First-principles data

[r²SCAN] CuAu-ordered InGaSb2 (space group P-4m2), Cd_Ga defect, 1/8 substitution (remark: doubtful: it includes the strain energy of another functional's geometry): substitutional energy = 0.40 eV
[r2SCAN+rVV10] InAl3AsBi3 (space group Cm) (remark: doubtful: it includes the strain energy of another functional's geometry): formation energy from the elements = -0.07 eV atom⁻¹
[PBE+D3(BJ)] Hf3TaSe8 (space group C2/m), sheet, 1L: electron work function = 4.98 eV
[r²SCAN] Sn3Ge5 (space group P3m1), V_Sn^{0} defect (next to 4 Sn), in the tin-rich limit, using a cell of 32 atoms (remark: doubtful: it includes the strain energy of another functional's geometry): formation energy = 1.35 eV
[PBEsol] NaLiCo2O4 (space group C2/m) (remark: doubtful): electron effective mass m* = 1.30 m₀
[PBEsol] TaWMo (space group Fmm2), (100) surface, 4.8 Å film: mean NN distance = 2.530 Å, film thickness t from the outermost nuclear positions = 3.001 Å, shortest nearest-neighbor distance = 2.479 Å
[PBE0@PBE] vacancy-ordered double perovskite Rb2SnBr6 (1 1 1) (space group Fm-3m), d_slab = 18.4 Å: electron affinity (EA) = 4.34 eV
[PBE] GeAs (space group I4mm): DOS within ~0.2 eV of EF = 0.273 states/eV per atom, mean Fermi speed = 12.91 10⁵ m/s
[r²SCAN] InGa5N6 (space group P1), V_Ga^{0} defect (site 4 of 5), supercell of 24 atoms: maximum local spin moment = 0.566 Bohr magnetons
[PBEsol] Nb2AsP (space group Cc), neutral P interstitial, 32-atom cell, from the pure elements: formation energy = 2.55 eV
[PBE+D3(BJ)] SnGe4C (space group Cm): theoretical band gap = 0.00 eV
[r²SCAN] TaSi2 (space group I4/mmm): DOS within ~0.2 eV of EF = 0.257 states/eV per atom, mean Fermi speed = 8.173 10⁵ m/s
[PBEsol] NiAg (space group R-3m), (10-10) surface, 5.4 Å film: mean NN distance = 2.481 Å, film thickness t from the outermost nuclear positions = 4.805 Å, shortest nearest-neighbor distance = 2.334 Å
[PET-MAD-S 1.6 (machine-learned potential)] Sc2PCl3 (space group P4/mmm): formation energy from the elements = -1.91 eV atom⁻¹
[LAK] delta-AuSn (space group P63/mmc), Ge substituting for Sn, 1 in 16 (remark: doubtful): DOS within ~0.4 eV of EF = 0.282 states/eV per atom
[PW91] NaAg3Sb4Se7S (space group R3m) (remark: doubtful: it includes the strain energy of another functional's geometry): formation energy from the elements = -0.29 eV atom⁻¹